DFT results

Formula & Symmetry & System & Theory & Remark & Result & lab value \\
\hline
orthorhombic TlO4Cl & Pnma & (001) slab, 11.2 Å thick & HSEsol+SOC & - & calculated smallest direct gap 5.888 eV & - \\
SrCaCu2As2 & P-3m1 & - & DFT (PBEsol) & - & formation energy -0.82 eV/atom & - \\
tetragonal ScY4As5 & I4/m & (100) slab, 9.0 Å thick & DFT (r2SCAN) & - & electron affinity 3.93 eV & - \\
K2PdTe2 & Cmc21 & - & r²SCANh & - & calculated band gap 1.59 eV & - \\
monoclinic SnTeO5 & C2/c & - & DFT (r2SCAN) & - & median energy of the optical transitions 8.151 eV & - \\
orthorhombic LaYO3 & Pnma & - & r²SCAN+D3(BJ)-ATM & - & formation energy -3.81 eV/atom & - \\
rutile tin(IV) oxide & - & Sn-site Zr, substitution level 1/8 & DFT (PBEsol) & - & calculated widest gap near the Fermi level 1.413 eV; calculated gap between filled and empty levels 1.413 eV & undoped SnO2 (tetragonal, P42/mnm): band gap = 3.6 eV \\
monoclinic Mg3Hg2STe3Se & Pm & - & MACE-MPA-0 (machine-learned potential) & - & formation energy -0.67 eV/atom & - \\
SrAl2Ge2O8 & P-3 & - & DFT (PBEsol) & - & mean electron effective mass 0.44 m_e & - \\
Sr2IrZn & R3m & neutral Ir-on-Zn antisite, 28-atom cell & DFT (r2SCAN) & - & density of states within about 0.4 eV of the Fermi level 0.597 states/eV per atom & - \\
tetragonal PdCo4Sc5 & P4/mmm & (110) slab, 8.7 Å thick & DFT (r2SCAN) & - & calculated band gap 0.00 eV & - \\
LaYPt4Ni6 & Immm & - & DFT (r2SCAN) & - & mean distance from La to its 18 nearest neighbours 3.194 Å & - \\
trigonal Mo3TaSSe7 & P3m1 & - & r²SCAN+D3(BJ) & - & density of states within about 0.4 eV of the Fermi level 0.203 states/eV per atom & - \\
hexagonal Ga3NiY3Si2 & P-62m & (10-10) slab, 11.8 Å thick & DFT-LDA & - & calculated band gap 0.00 eV & - \\
tetragonal GaCd2LiSe4 & I-42m & - & DFT (r2SCAN) & - & elastic constant C44 25.52 GPa; highest zone-centre vibration of the computed cell 313.7 cm⁻¹; Poisson's ratio (Hill average) 0.331; longitudinal speed of sound in a polycrystal 3.701 km/s; transverse speed of sound in a polycrystal 1.860 km/s; elastic Debye temperature 209.2 K & - \\
tetragonal PtCuSrGe2 & I-4m2 & (100) slab, 12.9 Å thick & PET-OMAD-S (machine-learned potential) & - & surface energy 0.88 J/m2 & - \\
orthorhombic digallium trisulfide & Cmc21 & ultrathin sheet, 1 ML & rVV10 & - & formation energy -0.66 eV/atom & - \\
monoclinic WSb2S & C2/m & (010) slab, 6.4 Å thick & r²SCAN+SOC & - & density of states within about 0.2 eV of the Fermi level 0.365 states/eV per atom & - \\
D019 Ti3Sn & P63/mmc & Al substituting for Sn, 1 in 6 & r²SCAN-L & doubtful: it includes the strain energy of another functional's geometry & substitution energy -0.05 eV & - \\
ilmenite nickel titanium trioxide & - & Ti-site Sc, substitution level 1/8 & hybrid DFT (HSE06) & not the ground state & calculated widest gap near the Fermi level 3.399 eV; calculated gap between filled and empty levels 0.000 eV; net spin moment of the cell 15 μB; largest spin moment on one atom 1.709 μB & - \\
monoclinic TiZrI5Br & Cm & - & optB88-vdW & doubtful: the k-mesh, or the interpolation on it, may be too coarse & largest spin moment on one atom 0.802 μB & - \\
Pd2InGa & P63/mmc & Sn substituting for In, 1 in 8 & optB88-vdW & doubtful: it includes the strain energy of another functional's geometry & substitution energy 0.25 eV & - \\
Sc4PtIn3 & P4/mmm & (110) surface, 6.8 Å film & MACE-MPA-0 (machine-learned potential) & - & surface energy 0.99 J/m2 & - \\
Zr2FeIn & P4/mmm & (110) surface, 8.9 Å film & DFT (PBEsol) & - & work function 4.11 eV & - \\